Calculated properties

Task: estimate the HSE06+D3 result for Al4GeSiTe2 (space group I-42m).
Answer: calculated least direct gap 1.72 eV, calculated band gap with spin-orbit coupling 0.77 eV, density 3.77 g/cm³ and energy above competing phases 55 meV/atom

Q: What does r2SCAN meta-GGA give for In₃Ni₂Sr₃ (space group C2/m, monoclinic)?
A: The formation energy is -0.38 eV/atom.

Q: What does r2SCAN meta-GGA give for FeSi₂Ti (space group Pbam, orthorhombic)?
A: The formation energy is -0.56 eV/atom.

Q: What does r2SCAN meta-GGA give for Al₆Ga₆O₁₉Sr (space group P6₃mc, hexagonal)?
A: The volume is 9.8 Å³/atom.

Q: What does r2SCAN meta-GGA give for YNi4Sn (space group Cmmm)?
A: The formation energy is -0.36 eV/atom.

Task: estimate the r2SCAN meta-GGA result for Li3Eu3Te2O12 (space group Ia-3d).
Answer: density 6.38 g/cm³, energy above competing phases -45 meV/atom and cohesive energy 4.80 eV/atom

Task: estimate the GGA-PBEsol result for BaAl5Si2 (space group P4/mmm).
Answer: density 3.33 g/cm³, energy above competing phases 110 meV/atom and states at Fermi level 0.48 per eV per atom

Q: What does r²SCAN0 give for Ca₁₅O₁₆Zn (space group F4̄3m, cubic)?
A: The formation energy is -2.64 eV/atom.

Q: What does GGA-PBEsol give for SrMgRuSi2 (space group P4/nmm)?
A: The magnetic moment is 0.00 μB/atom.

Q: What does an optimally tuned hybrid (PBE-based) give for LiSe₂Si (space group P1̄, triclinic)?
A: The tuned share of exact exchange at short range is 37.5 % and the spread of the Wannier function that it's tuned on is 2.49 Å².

Task: estimate the r2SCAN meta-GGA result for the (112) surface of Cu₂La₄Te₃ (space group C2/m, monoclinic).
Answer: work function 3.09 eV

Q: What does HSEsol give for O₈Te₃Zr (space group Ia3̄, cubic)?
A: The magnetic moment is 0.00 μB/atom.